DFT results

| Crystal | Space group | System | Theory | Remark | Result |
|---|---|---|---|---|---|
| BiSbTe3 | P2/m, #10 | point defect Al_i, chemically ordered alloy | HSE06 | this charge state isn't settled | nearest-neighbour Al–Te distance, charge state +3 2.56 Å; nearest-neighbour Al–Te distance, charge state +1 2.63 Å |
| Cl-covered Ge(001)-2×1 | - | neutral Bi atom on Ge's site, 1.28 nm² cell | RPBE//r2SCAN+rVV10 | r2SCAN+rVV10 missed its lab check; includes a rearrangement of the surface; other bonds change too; the dopant has lost some of that site's bonds | energy of the atom in the outermost layer relative to the ninth layer -0.61 eV |
| layered hexagonal GaN co-doped with 12.5 cat% Sr and 12.5 cat% Ge, held flat | - | fully relaxed Ga36Sr6Ge6N48 supercell, one special quasi-random structure | PBEsol | not checked against measurements | a-axis length 3.436 Å; cell parameter c 4.756 Å |
| zircon-type hafnium silicate | - | Al_Si–Al_Si, charge -1, spin 1/2, about Cs symmetry, nucleus: O with 1 Si at 1.63 Å and 2 Hf at 2.11 to 2.30 Å, 2.79 Å from the atom with the most spin, mean of 2 alike | DD-PBE0 on HSE06 geometries | this charge is never the stable one | ¹⁷O isotropic hyperfine coupling constant -4.89 MHz; ¹⁷O anisotropic hfi parameter (A∥ − a)/2 -5.03 MHz; ¹⁷O quadrupolar coupling constant CQ 2.91 MHz; spin density integrated over the atom's Voronoi cell 0.026 electrons |
| molybdenum phosphide | P-6m2, #187 | point defect F_i, F2 partial pressure of 1 bar, provided no compound precipitates | RPBE on rescaled r2SCAN geometries | not checked against measurements | log₁₀ solubility of F (F/host atomic ratio) at 100 °C -23.9; log₁₀ solubility of F (F/host atomic ratio) at 400 °C -15.5; log₁₀ solubility of F (F/host atomic ratio) at 800 °C -11.5 |
| MgZnO2 | Pmc21, #26 | point defect Pt_Mg, chemically ordered alloy | r2SCAN with HSE06 band edges | spin-orbit coupling matters here, and is left out; less sure for a partly filled d or f shell; the host's gap may be too narrow | trap level Et − Ev (+2/+1) 1.32 eV; trap depth Ec − Et (+2/+1) 2.54 eV; trap level Et − Ev (+1/0) 2.14 eV; trap depth Ec − Et (+1/0) 1.73 eV; trap level Et − Ev (0/-1) 2.92 eV; trap depth Ec − Et (0/-1) 0.95 eV |
| amorphous multicomponent oxide with In, Ga and Zn cations in a mole ratio of 4:1:1 | - | In atom (with a share of the trapped electrons; neighbours O at 2.06, 2.10, 2.15 and 2.35 Å; nearest metal In at 2.97 Å; 1.94 Å from the defect) at an O vacancy (charge 0; the missing O was bonded to 4 In; nearest metals In at 1.6 Å, In at 1.9 Å, In at 2.0 Å, In at 2.7 Å and In at 3.6 Å) | r2SCAN | such values missed their lab check, which had only other elements; a learned potential made the glass | ¹¹⁵In C_Q 132 MHz; electric field gradient asymmetry parameter 0.44 |
| film of SiO2 on (001) Si0.75Ge0.25 fully strained to Si | - | Ge atom (bonded to 3 Si at 2.38 to 2.41 Å and 1 Ge at 2.43 Å; 4.8 Å from the defect's centre; 6.2 Å into the Si0.75Ge0.25 from the interface) at interstitial H (charge -1; 8.7 Å into the Si0.75Ge0.25 from the interface) in a stack | HSE06 ΔSCF | atoms' shifts narrowly missed their lab check; one small model of the interface; the alloy is an ordered stand-in | EB(Ge 2p) − ⟨EB⟩(Ge 2p inside defect-free Si0.75Ge0.25) -0.35 eV |
| Hf0.5Zr0.5O2:Mg (Pca2₁, 6.25% cation-site substitution, 3.12% of O sites vacant for charge balance) | - | (001) thin film, in-plane biaxial strain +2%, one Hf15Zr15Mg2O62 quasirandom supercell, homogeneous ferroelectric switching with the path passing through the tetragonal polymorph | r2SCAN+rVV10 | this method missed its lab check; the tetragonal structure is distorted; real films switch at far lower fields | ideal coercive field from the steepest point of the switching energy profile, forward 13.0 MV/cm; Ec,int from the path's maximum slope, backward direction 12.2 MV/cm |
| monoclinic (P21/c) Hf0.5Zr0.5O2 with Ge on 6.25% of the cation sites and Ti on 6.25% of the cation sites | - | stress-free, one quasi-random Hf14Zr14Ge2Ti2O64 cell | r2SCAN+rVV10 | not checked against measurements | E − E_Pca2_1 -29.9 meV per formula unit |
| wurtzite ZnO | P63mc | As on O's site, net spin 2 μB at charge +1 and 1 μB at charge 0 | r2SCAN + one-dimensional multiphonon theory with HSE06 coupling | from an extrapolated curve; other routes probably dominate; such values missed their lab check badly, and real capture can be far faster | direct non-radiative multiphonon capture cross-section for electrons at 300 K, defect initially in charge state +1 1.1e-15 cm² |
| ZrCl4 on clean Nb(110) | - | coverage 0.81 × 10¹⁴ cm⁻², molecular state | r2SCAN+rVV10 | partly dissociated, with a bond stretched by over 18% | adsorbate charge state from Bader charge analysis (net charge, electron gain negative) -1.75 e; adsorption-induced work function change -0.56 eV |
| In-Ga-O in the amorphous phase (In:Ga at. ratio 2:1) | - | O atom (bonded to 2 In and 1 Ga; 2.70 Å from the defect) at an O vacancy holding two H (charge 0; as two H on metals; the missing O was bonded to 2 In and 2 Ga; nearest metals Ga at 2.0 Å, Ga at 2.0 Å, In at 2.6 Å, In at 2.6 Å and Ga at 3.5 Å) | r2SCAN | such values missed their lab check; a learned potential made the glass | nuclear quadrupole coupling constant C_Q of ¹⁷O 4.64 MHz; electric field gradient asymmetry parameter 0.29 |
| rhombohedral bismuth selenide | - | point defect Re_Bi | r2SCAN+rVV10 with HSE06 band edges | spin-orbit coupling matters here, and is left out; less sure for a partly filled d or f shell; a charge may not be stable; this method missed its lab check | trap level Et − Ev (+2/+1) 0.01 eV; trap depth Ec − Et (+2/+1) 0.79 eV |
| atomic H adsorbed on Al/Ni-terminated NiAl(110) precovered with 3.2 PF3 per nm² | - | slab cell with a surface area of 0.94 nm² | RPBE//rev-vdW-DF2 | the same calculation in rev-vdW-DF2 missed its lab check on clean surfaces | formation energy referenced to gas-phase H2 -0.20 eV; change in adsorption energy relative to the clean surface (positive = weaker binding) -0.03 eV |
| amorphous multicomponent oxide with In, Ga and Zn cations in a mole ratio of 3:2:1 | - | O atom (bonded to 4 In; 3.33 Å from the defect) at an O vacancy (charge 0; the missing O was bonded to 3 In; nearest metals In at 1.9 Å, In at 1.9 Å, In at 2.5 Å, In at 3.0 Å and Ga at 3.4 Å) | r2SCAN | such values missed their lab check; a learned potential made the glass | nuclear quadrupole coupling constant C_Q of ¹⁷O -2.00 MHz; electric field gradient asymmetry parameter 0.59 |